Computed values

We ran rev-vdW-DF2 on molybdenum tetrachloride in #65 and found that its magnetic moment is 0.00 μ_B/atom. We ran r2SCAN meta-GGA on Co2PdGeSi2 in #123 and found that its magnetic moment is 0.25 μ_B/atom. We ran HSE06 hybrid DFT on FeCo3Pt3 in #8 and found that its magnetic moment is 1.51 μ_B/atom. When Cs2Rh2NiS4 in #69 is calculated with HSE06 hybrid DFT, the magnetic moment is 0.22 μ_B/atom. We ran DFT (PBEsol) on CoGa2S4 in I-4 (spins parallel) and found that its magnetic moment is 0.43 μ_B/atom. We ran r2SCAN+SOC on Ti3GeO in #221 and found that its magnetic moment is 0.58 μ_B/atom. We ran SCAN+rVV10 on CoCuO4 in #109 and found that its magnetic moment is 0.46 μ_B/atom. We ran LDA+SOC on MnFe in #65 and found that its magnetic moment is 0.01 μ_B/atom. When CuVF6 in #148 (same cell size and shape as CrVF6) is calculated with r2SCAN meta-GGA, the magnetic moment is 0.00 μ_B/atom. We ran DFT (PBEsol) on NiZn3 in #139 (same cell size and shape as NiAu3) and found that its magnetic moment is 0.00 μ_B/atom. When Mg2V3O8 in #12 ((001) plane strained biaxially by +3%) is calculated with r2SCAN meta-GGA, the magnetic moment is 0.08 μ_B/atom. We ran AM05 on CaCo2As2 in I4/mmm and found that its magnetic moment is 0.26 μ_B/atom.